| compound | case | functional | smallest bond length between N of the adsorbate and Mo of the surface [angstrom] | N-N bond length of the adsorbed species [angstrom] |
|---|---|---|---|---|
| N2 adsorbed on Mo(110) precovered with 4.5 N(CH3)2 per nm² | 1.12 nm² cell | rev-vdW-DF2 | 2.03 | 1.32 |